{"compound": "F₆VW", "space_group": "R3̄", "method": "r2SCAN", "heat of formation [eV per atom]": -2.79}